Calculated properties

rhombohedral ScPb₂SbO₆ [#146], gap: HSE06, wavelength: 197, period: 102, width: 31, height: 153 / r²SCAN with the gap of HSE06, with independent particles / film refractive index at 197 nm: 2.20 / k_film(197 nm): 1.25